Calculated properties

* RbKCl2F2 (#107): HSE06 calculated energy band gap 4.48 eV
* BaCe2ZnS5 (#140): r2SCAN electron mass m* in the basal (ab) plane 0.88 m_e, electron effective mass along the c axis 1.8 m_e
* YSc5Rh6 (#65): r2SCAN wavelength of the dip in reflectivity 430 nm, reflectance at the dip minimum 28 %
* NaPb2BiSe4 (#10): r²SCAN+rVV10 energy offset between the first and second valence bands 0.70 eV
* BaCuAlGe2 (#119): r2SCAN wavelength of the dip in reflectivity 570 nm, reflectance at the dip minimum 48 %
* GaAl11 (#191): r2SCAN Ga 4s PDOS per atom integrated over occupied states 1.3, gallium 4s band centre (filled states only, Fermi level at zero) -5.04 eV, Ga 4p PDOS per atom integrated over occupied states 1.9, gallium 4p band centre (filled states only, Fermi level at zero) -4.05 eV, Al 3p PDOS per atom integrated over occupied states 2.0, aluminum 3p band centre (filled states only, Fermi level at zero) -4.49 eV
* PbVO(PO4) (P-1): r²SCAN+U valence-band separation Ev1 − Ev2 within the VBM spin channel 0.18 eV
* K2LiBS3 (#5): r2SCAN mean Bader charge on potassium atoms 0.83 e, mean Bader charge on lithium atoms 0.87 e, mean Bader charge on boron atoms 1.72 e, mean Bader charge on sulfur atoms -1.42 e
* LaYRu (I4mm): r²SCAN+rVV10 interband imaginary permittivity ε″ at 0.5 eV 55, interband imaginary permittivity ε″ at 0.75 eV 44, interband imaginary permittivity ε″ at 1 eV 47, interband imaginary permittivity ε″ at 1.25 eV 36, interband imaginary permittivity ε″ at 1.5 eV 28, interband imaginary permittivity ε″ at 2 eV 20
* C12H10Br2O6 (P21/c): r²SCAN+rVV10 Br 4p PDOS per atom integrated over occupied states 4.9, mean energy of the filled bromine 4p states measured from the valence band edge -1.96 eV
* PtIn4Ga (#141): r2SCAN real part of the dielectric function at 633 nm -11, dielectric loss factor ε″ at 633 nm wavelength 39
* TiRuRhSn (F-43m): r2SCAN ħω_p (intraband, unscreened) 2.29 eV, energy of the lowest-lying plasmon 9.20 eV, solar-weighted absorptance of an optically thick sample 51 %, T_lum (film thickness 10 nm) 18 %, mean interband ε″ (800–2500 nm) 17
* CdB5O7F3 (Cmc21): r2SCAN b-axis electron effective mass 0.95 m_e, electron effective mass along the c axis 1.2 m_e, conduction-band effective mass along a 1.2 m_e
* Ca2RhIr4B4 (#69): r2SCAN avg. Bader vol. (Ca) 12.6 Å³, avg. Bader vol. (Rh) 18.2 Å³, avg. Bader vol. (Ir) 18.9 Å³, avg. Bader vol. (B) 8.3 Å³
* C10H14ClN3O2 (Cc): r²SCAN+rVV10 nearest-neighbour bond length d(H–O) 0.97 Å, nearest-neighbour bond length d(H–N) 1.04 Å, nearest-neighbour bond length d(C–H) 1.08 Å, nearest-neighbour bond length d(C–N) 1.33 Å, nearest-neighbour bond length d(H–Cl) 2.18 Å
* LaNi4Zn (Cmmm): r2SCAN interband imaginary permittivity ε″ at 3 eV 11, interband imaginary permittivity ε″ at 5 eV 7.4
* Mg2(SeO3)F2 (#62): r²SCAN with spin–orbit coupling valence-band spin splitting Δv 0.00 meV, valence-band linear Rashba/Dresselhaus spin-splitting coefficient 0.00 eV Å, CB spin splitting 0.00 meV, k-linear conduction-band spin-splitting coefficient 0.00 eV Å
* C13H16FNO (#4): r²SCAN+rVV10 avg. Bader vol. (C) 8.9 Å³, avg. Bader vol. (H) 6.4 Å³, avg. Bader vol. (O) 18.0 Å³, avg. Bader vol. (N) 12.9 Å³, avg. Bader vol. (F) 15.4 Å³
* BiCrTiO6 (P42nm): r²SCAN+U nearest-neighbour bond length d(Ti–O) 1.94 Å, nearest-neighbour bond length d(Cr–O) 1.98 Å, nearest-neighbour bond length d(Bi–O) 2.10 Å
* C24H36N2NiO8 (#1): r²SCAN+rVV10 shifted to the HSE06 gap optical absorption edge at 1 μm⁻¹ (direct transitions only) 5.59 eV, calculated blueshift of the absorption onset from the bandgap 0.62 eV, optical absorption edge at 10 μm⁻¹ (direct transitions only) 6.42 eV, direct contribution to the absorption coefficient at 589 nm 0.00 per μm, photovoltaic efficiency limit of a 0.5 μm film from direct optical transitions 0.0 %
* Rh3In (#139): r2SCAN interband imaginary permittivity ε″ at 3 eV 16, interband imaginary permittivity ε″ at 5 eV 5.9
* Ba2ZnIn3Sn4 (#115): r2SCAN L* (CIELAB colour) 82, CIELAB red-green coordinate a* 0.00, CIELAB b* 0.00, C* 0.00
* C15H9BrN2O (#2): r²SCAN+rVV10 elastic constant C11 17.7 GPa, elastic constant C12 8.1 GPa, elastic constant C13 13.5 GPa, elastic constant C22 16.9 GPa, elastic constant C23 14.1 GPa, elastic constant C33 28.0 GPa
* Zr4ON3F5 (#14): r2SCAN energy above hull (E_hull) 0.0 meV per atom, cohesive energy 6.63 eV per atom, density ρ 5.78 g/cm^3